Computed values

With TASK, we obtain for C2H8N2 (P2_1/c, #14) (P = 2 GPa) (remark: doubtful) a hole effective mass (harmonic mean over directions) of 1.159 m_e.

With r2SCAN meta-GGA, we obtain for Cd2Zn2Se3Te (C2, #5) (biaxially strained by +1% in the (001) plane, cell otherwise fixed) a hole effective mass (harmonic mean over directions) of 0.238 m_e, a total energy per atom referenced to zero strain of 1.705 meV per atom and an average of the two in-plane principal stresses (tension taken as positive) of 1.170 GPa.

Calculations on M'-lutetium tantalate (P2/c, #13) (biaxially strained by +2% in the (100) plane, cell otherwise fixed) with mBJ (remark: doubtful) yield a hole effective mass (harmonic mean over directions) of 2.490 m_e.

With r2SCAN meta-GGA, we obtain for TiSn3S8 (R-3m, #166) (remark: doubtful) a hole effective mass (harmonic mean over directions) of 0.983 m_e.

Calculations on BaAl2ZrO6 (P2_1/c, #14) (P = 5 GPa) with r2SCAN+rVV10 yield a hole effective mass (harmonic mean over directions) of 1.488 m_e.

With DFT-LDA, we obtain for CuCd2GaTe4 (Pmn2_1, #31) a hole effective mass (harmonic mean over directions) of 0.104 m_e.

Calculations on HgZn5S4Te2 (R3) with r2SCAN meta-GGA yield a hole effective mass (harmonic mean over directions) of 0.338 m_e.

Calculations on C9H11ClN2O (P-1, #2) (P = 0.5 GPa) with r2SCAN+D4 (remark: doubtful) yield a hole effective mass (harmonic mean over directions) of 1.827 m_e.

With OFR2, we obtain for strontium nitride hydride (Sr2NH) (Fd-3m, #227) (at the lattice parameters of Sr2NF) a hole effective mass (harmonic mean over directions) of 4.124 m_e.

With DFT (PBEsol), we obtain for TiO2(B) (C2/m) (+1% uniaxial strain along [100]) (remark: doubtful) a hole effective mass (harmonic mean over directions) of 3.897 m_e. In the lab, unstrained TiO2 (anatase, I41/amd) shows a hole mass of 0.8 m_e (298 K).

Calculations on C40H24S2 (P-1, #2) (P = 1 GPa) with r2SCAN+D3(BJ) (remark: doubtful) yield a hole effective mass (harmonic mean over directions) of 0.926 m_e.

With HISS, we obtain for higher manganese silicide Mn4Si7 (uniaxial strain ∥ [001]: +1.6%) (remark: doubtful) a hole effective mass (harmonic mean over directions) of 1.033 m_e.

Calculations on Li7BiO6 (R3, #146) with DFT (PBEsol) (remark: doubtful) yield a hole effective mass (harmonic mean over directions) of 3.131 m_e.

Calculations on AlBiO3 (C2/m, #12) with mBJ (remark: doubtful) yield a hole effective mass (harmonic mean over directions) of 5.744 m_e.

Calculations on Cu3BrI2 (Imm2, #44) with TASK yield a hole effective mass (harmonic mean over directions) of 0.653 m_e.

Calculations on C10H8N6 (P2_1/c, #14) with r2SCAN+D4 yield a hole effective mass (harmonic mean over directions) of 3.335 m_e.